Computed values

r²SCAN, of the electrons alone, at long wavelengths run on PbBr2O4 in Fddd, no. 70 finished: refractive index = 2.188, refractive index anisotropy (Δn) = 0.412
r²SCAN+rVV10 run on Lu2BiCl2 in P-3m1, no. 164 finished: width of the hyperbolic energy window = 0.68 eV, chroma C* = 1, L* = 55, a* (redness/greenness) = 1, CIELAB yellow-blue coordinate b* = 1, minimum plasma frequency over polarization directions = 0.90 eV